We ran r2SCAN+SOC on a neutral Pt monovacancy (site 4 of 7) in PdPt7Ge2Si6 (Pm, no. 6) (32-atom host supercell) and found that its D(E) averaged from about 0.4 eV below to about 0.4 eV above EF is 0.259 states/eV per atom.
We ran HSE12s on the (100) ordered In0.6Al0.4Sb surface (I-4m2, no. 119) (slab thickness = 9.0 Å) and found that its computed bandgap energy is 1.2 eV.
When SrPS4 (P-1, no. 2) is calculated with DFT-PBEsol, the ΔEf is -0.9 eV per atom.
We ran DFT-HSE06 on CaNiSi2 (Cmcm) and found that its D(E) averaged from about 0.4 eV below to about 0.4 eV above EF is 0.254 states/eV per atom.
When Ga5InN3PAs2 (Cm, no. 8) is calculated with DFT-PBEsol, the mean atomic volume is 17 Å³/atom.
We ran DFT-HSE06 on the (11-20) CdSr2O3 surface (P-3m1, no. 164) (slab thickness = 10.6 Å) and found that its E_vac − E_VBM is 4.4 eV.
We ran DFT-PBEsol on V3Rh5 (Amm2) and found that its D(E) averaged from about 0.4 eV below to about 0.4 eV above EF is 1.003 states/eV per atom.
We ran SevenNet-l3i5 (machine-learned potential) on BaSrBi4O12 (C2/m) and found that its G_Hill is 28.58 GPa, its Hill Young's modulus EH is 74.46 GPa, its max. Γ phonon freq. (computed cell) is 587.5 1/cm, its mixing energy relative to SrBi2O6 and BaBi2O6 in the P-31m structure is 5.456 meV atom⁻¹, its Poisson's ratio νH in the Hill approximation is 0.303 and its polycrystalline longitudinal elastic wave velocity vl is 3.911 km s⁻¹.
When PtY3Mg3Si2 (P31m, no. 157) is calculated with DFT (LDA), the D(E) averaged from about 0.4 eV below to about 0.4 eV above EF is 0.405 states/eV per atom.
We ran DFT-PBEsol on the (010) Ru2GdB2 surface (Fddd, no. 70) (slab thickness = 4.4 Å) and found that its D(E) averaged from about 0.2 eV below to about 0.2 eV above EF is 0.750 states/eV per atom, its spin polarisation in the vicinity of the Fermi level is -4.15 % and its maximum local spin moment is 6.913 μB.
We ran DFT-HSE06 on the (11-20) surface of ZrTiNb2N4 (P3m1) (7.5 Å film) and found that its E_vac − EF is 3.7 eV.
When the (110) zircon-type VScO4 surface (I41/amd, no. 141) (slab thickness = 7.2 Å) is calculated with HISS, the CBM depth below vacuum is 4.7 eV.